Simulation summary

Crystal  Symmetry  System  Functional  Remark  Result
hexagonal WC  P6̄m2  interstitial In  PBEsol on r²SCAN geometries  not checked against measurements; it pushes an atom of C off its site  solution energy (against bulk In) 14.14 eV
cubic C  Fd3̄m  Mg at a substitutional site complexed with As at a substitutional site, charge 0, spin 1/2, about C3v symmetry, nucleus: As with 3 C at 1.83 to 1.84 Å and 1 Mg at 2.19 Å, part of the defect and with the most spin  HSE06 hybrid DFT  the isotropic part lacks core polarization; in a test radical the isotropic part was over 25% off the all-electron value  principal ⁷⁵As hyperfine value (smallest in size) 2399 MHz; principal ⁷⁵As hyperfine value (middle in size) 2399 MHz; principal ⁷⁵As hyperfine value (largest in size) 2720 MHz
amorphous In-Zn oxide (In:Zn = 1:3)  -  O atom (bonded to 1 In and 2 Zn; 3.09 Å from the defect) at an O vacancy holding one H (charge -1; as H on metal; the missing O was bonded to 1 In and 3 Zn; nearest metals Zn at 1.5 Å, Zn at 1.9 Å, In at 2.2 Å, Zn at 2.7 Å and Zn at 2.9 Å)  r2SCAN meta-GGA  not checked against measurements; a learned potential made the glass; it may ionize in a larger cell; metals trap two of the electrons, and in HSE06 such forms are almost never as stable as charge +1; without the cell's charged background, about 0.2 eV higher per unit of positive charge; with the core hole its sign may differ  initial-state O 1s binding-energy shift (relative to its element's mean in the defect-free film) -0.35 eV; initial-state O 1s binding-energy shift (relative to the same atom without the defect) -0.04 eV
hexagonal La₂O₃  P3̄m1  O vacancy complexed with Sr incorporated on the La sublattice, charge 0, spin 1/2, on the O site with 6 La at a mean 2.73 Å, about Cs symmetry, nucleus: La with 7 O at 2.35 to 2.73 Å, 3.82 Å from the atom with the most spin, mean of 2 alike  PBEsol on HSE06 geometries  -  net spin on the atom (in its Voronoi cell) 0.001 electrons
GaAs  -  interstitial H complexed with B incorporated on the Ga sublattice, charge +1, Cs symmetry, local vibrational mode: the highest of 6, mainly a stretch of As-H  RPBE at r²SCAN's lattice  the structure may be metastable in r2SCAN; rough, as the stretch pulls hard on its neighbours  harmonic wavenumber (64-site cell, one k-point) 2001 cm-1
Al₀.₆₇Sc₀.₃₃N in the NaCl (B1) structure containing 4.17% zinc and 4.17% hafnium on the metal sites  -  cell and ions relaxed to zero stress, single Al₂₈Sc₁₆Hf₂Zn₂N₄₈ SQS cell  r²SCAN+rVV10  -  effective coordination number of Hf 5.9; mean bond length of Hf 2.151 Å; effective coordination number of N 5.8; mean bond length of N 2.111 Å
reaction RhCp(CO)2* → Rh(CO)2* + (Cp)* on Rh(211) precovered with 7.9 NH per nm²  -  lateral cell area: 1.78 nm²  harmonic transition-state theory on r²SCAN+rVV10//rev-vdW-DF2  the same calculation in rev-vdW-DF2 missed its lab check on clean surfaces' barriers; the slab's lower magnetic state isn't used; may be too fast, as any rise to the separated fragments isn't counted  log10 of the reaction probability per collision from the gas (300 °C, if the layer doesn't block it) 0.0
In diffusion in the Ru bulk  -  -  DFT (PBEsol)  the same calculation in r2SCAN missed its lab check  activation energy including any defect formation 5.04 eV
GaP  -  Au incorporated on the Ga sublattice, charge -1, spin 1/2, about Cs symmetry, nucleus: Ga with 4 P at 2.35 to 2.38 Å, 5.87 Å from the atom with the most spin, mean of 2 alike  PBEsol on HSE06 geometries  -  net spin on the atom (in its Voronoi cell) 0.019 electrons
4H-SiC  -  S incorporated on the C sublattice complexed with B incorporated on the Si sublattice, 4H polytype, charge 0, spin 1/2, on the hexagonal site of C and the hexagonal site of Si, about Cs symmetry, nucleus: Si with 4 C at 1.88 to 1.89 Å, 5.65 Å from the atom with the most spin  DD-PBE0 on HSE06 geometries  the cell is far too small for this state; sensitive to the k-mesh  net spin on the atom (in its Voronoi cell) 0.013 electrons
zinc-blende Si₀.₅Ge₀.₅  -  W incorporated on the Si sublattice, an ordered alloy, charge 0, spin 1, about Td symmetry, nucleus: W with 4 Ge at 2.48 to 2.49 Å, part of the defect and with the most spin  PBEsol on HSE06 geometries  -  net spin on the atom (in its Voronoi cell) 1.520 electrons
an uncharged 180° domain wall in an NbOI2-type monolayer of NbOFCl (F above, Cl below)  -  started between two pairs of chains, two walls per 4 cells  r²SCAN+rVV10  not checked against measurements; the wall may be at a saddle, and functionals differ widely  wall energy (negative if stripes are preferred) -0.66 meV/Å; wall width (from the steepest gradient between rows) 3.3 Å; peak polar displacement between the walls as a share of the uniform layer's 1.05
ferroelectric LiTaO3  R3c  Re on Ta's site, with the pure elements as reservoirs  HSE06 hybrid DFT  a hybrid suits this metal reservoir poorly; not checked against measurements  formation energy with Fermi level at valence band top (charge -2) 14.43 eV
clean rutile TiO₂(110) surface  -  O atom (in CH3O; bonded to C, and to Ti of the surface) of the adsorbed product of the step MeOH → OMe* + H* (MeOH dissociates at a bond to H), areal coverage of 0.87 per square nanometer  r²SCAN ΔSCF on r²SCAN+rVV10 geometries  not checked against measurements; the product may have lower forms  core-level O 1s binding-energy shift (relative to O bonded to H and C in gaseous MeOH) -2.09 eV; initial-state part of the O 1s shift (relative to O bonded to H and C in gaseous MeOH) 1.39 eV; final-state (screening) part of the O 1s shift (relative to O bonded to H and C in gaseous MeOH) -3.48 eV
W(110) with 0.9×10¹⁴ F/cm² on its terrace  -  etch step *WF5 + *F → WF6(g) (the W is an adatom, and takes F from the terrace), A = 1.13 nm² per surface cell  rev-vdW-DF2//r²SCAN+rVV10  not checked against measurements; a higher saddle may lie on the way; its electronic state is in doubt; the initial surface has a lower form; the path was followed in a higher electronic state; the saddle may be that of another motion  activation barrier 1.90 eV
reaction 13/4 W(s) + Al(CH3)3(g) → 1/4 WAl4(s) + 3 WC(s) + 9/2 H2(g)  -  -  RPBE//rev-vdW-DF2  this method missed its lab check, putting depositions too far uphill  electronic reaction energy 0.83 eV; reaction free energy with each gas at 1 bar (200 °C) -1.34 eV; reaction free energy with each gas at 1 bar (300 °C) -1.63 eV; reaction free energy with each gas at 1 bar (400 °C) -1.92 eV
amorphous Al2O3 on amorphous InGaZnO4  -  Al atom (bonded to 4 O at 1.71 to 1.78 Å; 4.9 Å from the defect's centre; 0.9 Å into the amorphous Al2O3 from the interface) at an O vacancy with added H (charge +3; 2.1 Å into the amorphous InGaZnO4 from the interface) in a stack  HSE06 ΔSCF  atoms' shifts narrowly missed their lab check; one small model of the interface; includes a wider rearrangement of the stack; an unsure alignment; atoms move off their sites; the passivant doesn't stay bonded at the defect; the frozen core made Al's shifts 12% off in test molecules  core-level Al 2p binding-energy shift (relative to the mean line inside the amorphous Al2O3 without the defect) 0.37 eV
AlN  -  Sc incorporated on the Al sublattice complexed with Be incorporated on the Al sublattice, charge +1, spin 1, about C1 symmetry, nucleus: Al with 4 N at 1.87 to 1.90 Å, 1.89 Å from the atom with the most spin  r²SCAN on HSE06 geometries  the isotropic part lacks core polarization  isotropic ²⁷Al hyperfine coupling a -13.8 MHz; axial ²⁷Al hyperfine coupling b (A∥ = a + 2b) 0.43 MHz
Cu substituting for Sc at the coincidence interface of Al₃Sc(111) with N-terminated wurtzite AlN(0001̄)  -  one solute per 1.16 nm² of interface, lattice-matched at 4:13 surface cells with a 13.9° twist, mismatch strain of 3.2% and 3.2% taken up by AlN  DFT (PBEsol)  the same calculation in r2SCAN missed its lab check; an idealized interface, with no sites tried inside the AlN; the conductor would break within itself first; the fracture surfaces are metastable; includes a transfer of charge that parted faces wouldn't have  Rice-Wang change in the work of separation per solute atom (negative if embrittling) (solute on the AlN fracture surface) 0.09 eV
a bilayer of SnSSe (S-Sn-Se from the bottom) on GaSe sliding from AbbA BaC to AbbA CbA stacking  -  sites lettered from the bottom, anions in capitals, strained to a common lattice  DFT-LDA  not checked against measurements; the LDA lacks long-range dispersion  interlayer binding energy (in AbbA CbA stacking) 10.78 meV/Å²
amorphous In-Ga oxide (In:Ga = 1:2)  -  O atom (neighbours Ga at 1.81 Å (which has 4 O), In at 2.08 Å (5 O), In at 2.26 Å (5 O); 2.54 Å from the defect) at an O vacancy (charge 0; the missing O was bonded to 2 In and 1 Ga; nearest metals Ga at 1.5 Å, In at 1.8 Å, In at 2.3 Å, Ga at 3.4 Å and Ga at 3.4 Å)  r2SCAN meta-GGA  not checked against measurements; a learned potential made the glass; with the core hole its sign may differ  initial-state O 1s binding-energy shift (relative to its element's mean in the defect-free film) -0.10 eV; initial-state O 1s binding-energy shift (relative to the same atom without the defect) 0.40 eV
intermediate of the gas-phase oxidative addition Pt(acac)2 + CH4 → PtH(acac)2(CH3)  -  singlet, with both the old and the new bonds; acac: acetylacetonate  ωB97X-D3(BJ)  -  C-H distance (bond that the reaction breaks) 1.16 Å; C-H Mayer bond order (bond that the reaction breaks) 0.76; Pt-C distance (bond that the reaction forms) 2.34 Å; Pt-C Mayer bond order (bond that the reaction forms) 0.32; Pt-H distance (bond that the reaction forms) 1.80 Å; Pt-H Mayer bond order (bond that the reaction forms) 0.27
antiparallel bilayer of Bi2Se3 sliding from AbCaB CbAcB to AbCaB AcBaC stacking  -  stacking sequence read from the bottom up, capital letters denote anions  rev-vdW-DF2  not checked against measurements; sensitive to the choice of valence shells  energy of a shear domain wall (Frenkel-Kontorova model) 0.870 eV/nm; energy of a tensile domain wall (Frenkel-Kontorova model) 1.434 eV/nm; width of a tensile domain wall (Frenkel-Kontorova model) 5.46 nm
regular Si-O bond in the interfacial region of orthorhombic Hf₀.₅Zr₀.₅O₂(100) on amorphous SiO₂  -  0.6 Å into the amorphous SiO2 from interface 1, total charge 0, reaction: Si-O + HCl → Si-Cl + H-O  HSE06 hybrid DFT  one path at one site in one model; not checked against measurements  energy of the initial state relative to the neutral site alone and HCl in the gas -0.03 eV; energy of the transition state relative to the neutral site alone and HCl in the gas 3.02 eV; energy of the final state relative to the neutral site alone and HCl in the gas 0.96 eV
Ti3SiC2  P63/mmc  Mg on Ti's site, the lowest of the inequivalent sites  PBEsol on r²SCAN geometries  not checked against measurements  solution energy (against bulk Mg and bulk Ti) 2.94 eV
H_i in a-SnO₂  -  sample-averaged, E_F = CBM, ½H₂ reference  DD-PBE0  a learned potential made the glass; not checked against measurements  formation energy at the most stable site (charge +1) -1.54 eV; formation energy at the most stable site (charge -1, counting only the hydride at -1) 0.35 eV
aqueous oxidation of the Ge-Ge bond of GeH3-GeH3 (a cluster model of germanium) by peracetic acid with HF  -  concerted oxidation pathway, 3 extra explicit waters, 1 mol L⁻¹ pre-associated etchant  ωB97M-V/C-PCM//B3LYP-D4  this method missed its lab check; the change with temperature is unreliable; B3LYP-D4 and ωB97M-V disagree, so the saddle may be misplaced; probably too high, as this functional overestimates saddles with a long O-O bond; ωB97M-V's barriers for Ge and SiGe are far above those from measured etch rates  log10 of the Eyring rate per bond in s⁻¹ (80 °C, 1 mol/L of preassociated etchant) -13.8
HfSiO4  I41/amd  Si on Hf's site next to Si on Hf's site, in its lowest form at each charge  HSE06 hybrid DFT  not checked against measurements  change in formation energy at a hydrostatic volume change of -1.5% (charge -2, Fermi level at the valence band top) 236 meV; change in formation energy at a hydrostatic volume change of +1.5% (charge -2, Fermi level at the valence band top) -273 meV; change in formation energy at -2% biaxial strain in the (001) plane (charge -2, Fermi level at the valence band top) 179 meV; change in formation energy at +2% biaxial strain in the (001) plane (charge -2, Fermi level at the valence band top) -413 meV; change in formation energy at -1% strain under uniaxial stress along [100] in the most favourable orientation (charge -2, Fermi level at the valence band top) 48 meV; change in formation energy at +1% strain under uniaxial stress along [100] in the most favourable orientation (charge -2, Fermi level at the valence band top) -95 meV
amorphous GeO2  -  one Ar atom  r²SCAN+rVV10  not checked against measurements; a learned potential made the glass  solution energy at the lowest site (from the free gas, negative if bound, median over 5 cells) -0.24 eV; solution energy at the lowest site with zero-point energy (from the free gas, negative if bound, median over 5 cells) -0.23 eV
Ga7AlAs8  F-43m  interstitial Ti, an ordered alloy  r2SCAN meta-GGA  -  Bader charge of the Ti atom (defect charge +2) 1.27 e; Bader charge of the Ti atom (defect charge +1) 1.11 e
amorphous-SiO₂/β-Ga₂O₃(2̄01) stack  -  O atom (bonded to 3 Si at 1.77 to 1.79 Å; 4.8 Å from the defect's centre; 4.2 Å into the amorphous SiO2 from the interface) at an O vacancy (charge +2; 1.3 Å into the amorphous SiO2 from the interface) in a stack  r²SCAN ΔSCF on HSE06 geometries  atoms' shifts narrowly missed their lab check; one small model of the interface; includes a wider rearrangement of the stack; atoms move off their sites; includes this model's interface dipole  core-level O 1s binding-energy shift (relative to the mean line inside the β-Ga2O3 without the defect) 4.10 eV
ZnO  -  interstitial N, charge 0, spin 1/2, about Cs symmetry, nucleus: Zn with 4 O at 1.93 to 1.97 Å, 2.69 Å from the atom with the most spin, mean of 2 alike  HSE06 hybrid DFT  -  quadrupole coupling eQVzz/h of ⁶⁷Zn 26.1 MHz; field-gradient asymmetry η 0.07; net spin on the atom (in its Voronoi cell) 0.011 electrons; net s spin on the atom (in its PAW sphere) 0.003 electrons; net p spin on the atom (in its PAW sphere) 0.005 electrons; net d spin on the atom (in its PAW sphere) 0.007 electrons